First-principles data

According to HSE, an interstitial iron atom in zincblende GaAs in F-43m (charge +2, spin 2, about C3v symmetry, nucleus: As with 4 Ga at 2.51 to 2.52 Å and 1 Fe at 2.61 Å, 2.61 Å from the atom with the most spin) (remark: the isotropic part lacks core polarization; in a test radical the isotropic part was over 25% off the all-electron value) has a smallest-magnitude principal value of the ⁷⁵As hyperfine tensor of 0.61 MHz, a ⁷⁵As hyperfine principal component A2 (ordered by magnitude) of 9.32 MHz and an arsenic-75 hyperfine tensor eigenvalue with the largest absolute value of 9.32 MHz.